First-principles data

[PET-OMat-S+D3(BJ) (machine-learned potential)] orthorhombic Cs₂AuCl (Cmcm, orthorhombic), +1.2% biaxial strain in the (001) plane: volume = 42 Å³ per atom
[DFT-PBEsol] tetragonal VPtGa₂ (P4/mmm, tetragonal): lowest zone-centre optic mode frequency (negative when imaginary) = 64.93 cm^-1
[DFT-r2SCAN] BaPdCuGa (R3m): density = 6.707 g/cm³, mean distance to the closest neighbouring atom = 2.706 Å, unit cell dimension a = 4.380 Å, average distance from the Cu site to its 6 nearest neighbors = 2.601 Å
[PET-OMat-S (machine-learned potential)] orthorhombic MnReGa₂Si₂ (Imma, orthorhombic): volume = 13 Å³ per atom
[DFT-PBEsol] monoclinic Na₂HgSiS₂Se₂ (C2, monoclinic) (remark: without LO-TO splitting): highest phonon wavenumber at q = 0 (without LO–TO splitting) = 539 cm^-1
[DFT-r2SCAN] Ba2Pt3 (R-3m): DOS within ~0.2 eV of E_F = 0.413 states/eV per atom
[DFT-PBEsol] monoclinic Ba₄Cu₂Sb₃P (Cm, monoclinic): ΔH_f = -0.8 eV atom⁻¹
[DFT-PBEsol] Ba2Al3NiGe4 (C222): volume = 21 Å³ per atom